DFT results

tetragonal Pt (110) (I4/mmm), t_film = 21.3 Å by GGA-PBEsol → E_surf 1.76 J/m2 [experiment: Pt (phase not stated): mean surface energy = 2.28 J/m² (at melting point)]
In4PAs2Sb (I-42m), (100) surface, 9.2 Å film by GGA-PBEsol → E_surf 0.88 J/m2